Simulation summary

## cubic Ir (No. 225), unsupported (100) film with a thickness of 1.16 nm, made, 6 layers of atoms, upper face decorated with ordered hydrogen adatoms (6.7 nm⁻²), J ∥ [001], T = 300 K
RPBE on rescaled r2SCAN geometries results
remark: not checked against measurements
ballistic conductance per width: 21.3 G₀/nm
ballistic conductance per cross-sectional area: 1.42 ×10¹⁵ S/m²
ratio to the bulk's ballistic conductance per area: 0.704
ratio to the bulk's conductivity (at the same constant relaxation time): 0.490
ratio to the clean film's ballistic conductance (along the same crystal direction): 0.827